PBEsol predicts that V₂CuS₄ (Imm2, No. 44) has a volume of 17.5 Å³/atom.
r2SCAN predicts that TiNbWAl₉ (Fmm2, No. 42) has an E_f of -0.38 eV/atom.
WC gives WVRh₆ (P6̄m2, No. 187) a density of electronic states g(E) within roughly 0.2 eV on either side of the Fermi level of 0.652 states/eV per atom.
HSE06 predicts that Ca₂AgO₆I (R3, No. 146) (uniaxial strain ∥ [11̄00]: +4.5%, transverse dimensions constant) has a computed Eg of 2.80 eV.
LDA gives Na5Li3S4 (Pm) (remark: doubtful: it includes the strain energy of another functional's geometry) an E_f of -1.23 eV/atom.
PBEsol predicts that KZrF₅ (Immm, No. 71) has a lowest Γ-point phonon frequency excluding acoustic modes (imaginary reported as negative) of 31.18 1/cm, an average high-frequency dielectric constant of 1.940 and a long-wavelength index of refraction (isotropic average) of 1.393.
HSE06 predicts that La2Ti2O7 (C2/m) has a computed Eg of 5.78 eV. Measurements on La2Ti2O7 (P21) find an optical gap of 4.0 eV.
PET-MAD-S 1.6 (machine-learned potential) gives BaPdAlIn (R3m, No. 160) (remark: without LO-TO splitting) a highest Γ-point phonon frequency of 263 1/cm.
PBEsol gives Ba₆S₅Te (C2/m, No. 12) a lowest Γ-point phonon frequency excluding acoustic modes (imaginary reported as negative) of 61.90 1/cm, an average high-frequency dielectric constant of 5.262 and a long-wavelength index of refraction (isotropic average) of 2.294.
SevenNet-0 (machine-learned potential) predicts that Hf₂SnN MAX phase has a G_VRH of 45.37 GPa, a Hill Young's modulus EH of 122.9 GPa, an elastic stiffness coefficient c11 of 208.6 GPa, an elastic stiffness coefficient c12 of 98.63 GPa, an elastic stiffness coefficient c13 of 118.6 GPa and an elastic stiffness coefficient c33 of 178.3 GPa.
r2SCAN gives HfZrB4 (P6/mmm) a K0 of 252 GPa.
r2SCAN+SOC predicts that Ti₂ZrC (P6₃/mmc, No. 194) has a volume of 15.6 Å³/atom.
PBEsol gives ZnCdSe2 (Cm) (at 1 GPa) a volume of 24.7 Å³/atom.
PET-OMAD-S (machine-learned potential) predicts that Mg3HgTe4 (P-43m) (at 4 GPa) has a volume of 30.7 Å³/atom.
DD-PBE0 gives ZnSc₄P₄S (R3m, No. 160) a computed Eg^dir of 2.159 eV.
optB86b-vdW predicts that TiW₃ (C2/m, No. 12) has a density of electronic states g(E) within roughly 0.4 eV on either side of the Fermi level of 0.718 states/eV per atom.
PET-MAD-S 1.6 (machine-learned potential) gives ordered BeZn₂STe₀.₅Se₁.₅ (C2, No. 5) an E_f of -0.86 eV/atom.
PBEsol gives K3La3S3Te2Se (Cm) a K0 of 34 GPa.
PET-OMat-S (machine-learned potential) predicts that SrCaPdGa (Amm2, No. 38) has a K0 of 30 GPa.
PBEsol predicts that Ti₃In (I4/mmm, No. 139) (under uniaxial strain of +1% in the [001] direction) has a volume of 17.5 Å³/atom.
mBJ gives ordered AlAs₀.₂Sb₀.₈ (Imm2, No. 44) (P = 0.5 GPa) a computed Eg^dir of 1.583 eV.
HSE06+D3(BJ) gives Zr₂SnS₃Se₃ (P3m1, No. 156) (remark: doubtful: it includes the strain energy of another functional's geometry) an E_f of -1.27 eV/atom.
HSE06 predicts that CaAu2GeS4 (I222) (remark: without LO-TO splitting) has a highest Γ-point phonon frequency of 390 1/cm.
r2SCAN gives Li₂CdSnSeSTe₂ (Cm, No. 8) (remark: doubtful) a conduction-band effective mass of 0.28 m0.